Calculated properties

- amorphous 1:4:1 indium-gallium-zinc oxide, In atom (bonded to 6 O; 2.92 Å from the defect) at an O vacancy with one H 2.6 Å away (charge -1; as H on metal; the missing O was bonded to 1 In and 2 Ga; the metals nearest to the vacant site are Ga at 1.4 Å, In at 1.9 Å, Ga at 2.1 Å, Zn at 3.1 Å and Ga at 3.4 Å): LAK on r2SCAN geometries (remark: such values missed their lab check, which had only other elements; a learned potential made the glass; metals trap two of the electrons, and in HSE06 such forms are almost never as stable as charge +1) quadrupole coupling C_Q of ¹¹⁵In 233 MHz
- HF2⁻-mediated Si–N bond breaking in the Si(NH2)2(OH)-NHSiH3 cluster model of silicon nitride in water, no added explicit waters, c(etchant) = 1 mol dm⁻³, alternative associative mechanism, the lowest path found being another: ωB97M-V/SMD//B3LYP-D4 (remark: this method missed its lab check; with so few waters the barrier may be far off; ωB97M-V's Si-N barriers are far below those from measured etch rates) Gibbs energy barrier at 25 °C (largest rise from the reactants or any minimum reached first) 91.1 kJ/mol
- amorphous oxide of In and Ga in the atomic ratio 1:2, Ga atom (bonded to 4 O; 3.69 Å from the defect) at an O vacancy holding two H (charge +2; as one H on metal and a hydroxyl; the missing O was bonded to 2 In and 1 Ga; nearest metals Ga at 1.9 Å, In at 2.7 Å, Ga at 3.0 Å, Ga at 3.2 Å and In at 3.4 Å): LAK on r2SCAN geometries (remark: such values missed their lab check; a learned potential made the glass) quadrupole coupling C_Q of ⁷¹Ga -16.1 MHz
- aqueous conversion of [Ti(H3SiO4)2(OH)3(H2O)]⁻ (octahedral, singlet, ligand bound by 2 O, protonated at O ×6) to [TiO(H3SiO4)2(OH)]⁻ (tetrahedral, singlet, ligand bound by 2 O, protonated at O ×6), balanced by liquid water; ligand, in any protonation state: silicate: PBE0-D3(BJ)/SMD//B3LYP-D4 with no outer waters (remark: not checked against measurements) standard Gibbs energy change at 25 °C -28.3 kJ/mol